Computed values

diamond cubic silicon (Fd-3m), complex formed by a substitutional zinc impurity and a substitutional nitrogen impurity, charge 0, spin 1/2, about Cs symmetry, nucleus: Si with 4 Si at 2.36 to 2.38 Å, 3.86 Å from the atom with the most spin, mean of 2 alike by DFT-HSE06 (remark: the isotropic part lacks core polarization) => principal ²⁹Si hyperfine value (smallest in size) -7.04 MHz, principal ²⁹Si hyperfine value (middle in size) -7.70 MHz, principal ²⁹Si hyperfine value (largest in size) -21.2 MHz